Computed values

RPBE ΔSCF on r²SCAN+rVV10 geometries predicts that a surface Mo atom (bonded to 10 Mo, and to O of the adsorbate; 0.1 Å above the adsorbate-free surface's top heavy atom; one of 5 alike) beside reacted MeSO3H (split into CH3OS (on Mo), O (on Mo) and OH (on Mo)) on adsorbate-free Mo(110) (surface concentration Γ = 0.89 nm⁻²) (remark: its lab check passed, but had no case like this; other products may be lower) has an E$_B$(Mo 3d5/2) (E$_F$ = 0, calibrated to one experimental line) of 227.91 eV and a Mo 3d5/2 binding energy shift relative to the substrate peak of 0.01 eV.